First-principles data

At the r²SCAN ΔSCF on r²SCAN+rVV10 geometries level, a surface Zr atom (bonded to 6 O; 1.4 Å below the adsorbate-free surface's top heavy atom) beside intact adsorbed acetic acid on hydroxylated monoclinic ZrO2(-111), with 4.5 bridging OH per nm² (coverage 0.75 per nm²) (remark: its lab check passed, but had no case like this; at best metastable, as a reacted form is lower; a bond of the surface opens; less sure for a transition metal in a compound) shows a core-level Zr 3d5/2 binding-energy shift (relative to the substrate's own line) of 0.29 eV, an initial-state part of the Zr 3d5/2 shift (relative to the substrate's own line) of 0.19 eV and a final-state (screening) part of the Zr 3d5/2 shift (relative to the substrate's own line) of 0.10 eV.